crystal; symmetry; functional; remark; result
orthorhombic Sr5C2Te; Cmmm; r2SCAN; -; "largest local moment 0.34 μB; magnetization 0.00 T; abs(P(E_F)) 0.00 %; lowest energy among non-FM spin configurations, referenced to FM -4 meV per magnetic atom"
tetragonal Mn2FeGe; I-4m2; r2SCAN; -; "largest local moment 3.53 μB; magnetization 0.35 T; abs(P(E_F)) 18 %; lowest energy among non-FM spin configurations, referenced to FM -80.9 meV per magnetic atom"
orthorhombic TiMn2; Cmcm; r2SCAN; -; "largest local moment 2.81 μB; magnetization 0.51 T; abs(P(E_F)) 10 %"
rhombohedral Mn3MoO6; R3; r2SCAN+U; the magnetic order is undecided; "largest local moment 4.14 μB; magnetization 0.51 T; lowest energy among non-FM spin configurations, referenced to FM -19 meV per magnetic atom"
monoclinic Ni2Cr2Se5; C2/m; r2SCAN+rVV10; the magnetic order is undecided; "largest local moment 2.89 μB; magnetization 0.11 T"
orthorhombic Gd2VO5; Pna21; r2SCAN+U; -; "largest local moment 6.85 μB; magnetization 0.00 T; lowest energy among non-FM spin configurations, referenced to FM -3 meV per magnetic atom"
orthorhombic V6Fe3B; Cmcm; r2SCAN; -; "largest local moment 2.61 μB; magnetization 0.00 T; abs(P(E_F)) 0.00 %"
trigonal Lu2Mn2O5; P-3m1; r2SCAN+U; -; "largest local moment 4.06 μB; magnetization 0.00 T; lowest energy among non-FM spin configurations, referenced to FM -101 meV per magnetic atom"